crystal  system  method  remark  result
gaseous MoF3(NH2)  name: amidotrifluoromolybdenum  CCSD(T)//ωB97X-D3(BJ)  not checked against measurements  vertical ionization potential 8.64 eV; first adiabatic ionization energy 8.13 eV; adiabatic electron affinity E_ea 1.67 eV; anion VDE 2.59 eV
gaseous MnO2Cl  name: chlorodioxomanganese  B2GP-PLYP-D3(BJ)//ωB97X-D3(BJ)  not checked against measurements; the double hybrid and the other functionals disagree; a ground state's spin is unsure; spin-contaminated  vertical ionization potential 12.61 eV; first adiabatic ionization energy 12.33 eV; adiabatic electron affinity E_ea 1.99 eV
gaseous C7F8  name: octafluorotoluene  ωB97M-V//ωB97X-D3(BJ)  -  vertical ionization potential 10.08 eV; first adiabatic ionization energy 9.71 eV; adiabatic electron affinity E_ea 0.80 eV
gaseous IrH3  name: iridium trihydride  ωB97M-V//ωB97X-D3(BJ)  not checked against measurements; includes a large, rough spin-orbit shift  vertical ionization potential 8.89 eV
gaseous Sn(allyl)Cl3  name: (allyl)trichlorotin  r2SCAN-D4//ωB97X-D3(BJ)  not checked against measurements  vertical ionization potential 9.36 eV; adiabatic ionization energy (AIE) including structural rearrangement of the cation 8.80 eV; EA_vert 0.60 eV; adiabatic electron affinity (anion is a weakly bound complex of fragments) 2.24 eV
gaseous Ta(NtBu)Br2  name: dibromo(tert-butylimido)tantalum  r2SCAN-D4//ωB97X-D3(BJ)  not checked against measurements  vertical ionization potential 7.98 eV; first adiabatic ionization energy 7.50 eV; EA_vert 1.26 eV
gaseous Nb(OH)  name: hydroxoniobium  CCSD(T)//ωB97X-D3(BJ)  not checked against measurements  vertical ionization potential 6.84 eV; first adiabatic ionization energy 6.48 eV; EA_vert 0.83 eV; adiabatic electron affinity E_ea 0.87 eV; anion VDE 0.89 eV
gaseous GeCl(OEt)  name: chloro(ethoxo)germanium  ωB97M-V//ωB97X-D3(BJ)  not checked against measurements  vertical ionization potential 10.22 eV; first adiabatic ionization energy 9.55 eV; EA_vert 0.40 eV; adiabatic electron affinity E_ea 0.77 eV; anion VDE 1.19 eV
gaseous SiH3CH2SiH2Me  name: 1,3-disilabutane  r2SCAN-D4//ωB97X-D3(BJ)  this method's mean absolute error is over its lab check's limit  vertical ionization potential 10.27 eV
gaseous Al(AsH3)  name: (arsine)aluminium  PBE0-D3(BJ)//ωB97X-D3(BJ)  not checked against measurements  vertical ionization potential 5.65 eV; first adiabatic ionization energy 5.55 eV; EA_vert 0.47 eV; adiabatic electron affinity E_ea 0.63 eV; anion VDE 0.71 eV
gaseous PH2(SiH3)  name: (silyl)phosphine  r2SCAN-D4//ωB97X-D3(BJ)  not checked against measurements  vertical ionization potential 9.74 eV; first adiabatic ionization energy 8.86 eV
gaseous Mo(cod)(CO)4  name: tetracarbonyl(1,5-cyclooctadiene)molybdenum  PBE0-D3(BJ)//ωB97X-D3(BJ)  not checked against measurements  vertical ionization potential 7.30 eV; first adiabatic ionization energy 7.10 eV; adiabatic electron affinity E_ea 0.24 eV; anion VDE 1.22 eV